Computed values

According to HSE, MnRu2In3 (P4/mmm, No. 123) has a net moment of 0.64 μB/atom.
According to r2SCAN+SOC, WMo2O8 (P-3m1, No. 164) has a computed band gap of 0.00 eV.